Computed values

Ca7Zn8Os(CO3)16 (space group R-3)
functional: r2SCAN
formation energy from the elements: -1.89 eV atom⁻¹

Pr4Ru3Rh12Hg9B8 (space group P6mm)
functional: r2SCAN
remark: 4f moments left out
net magnetization: 0.00 Bohr magnetons per atom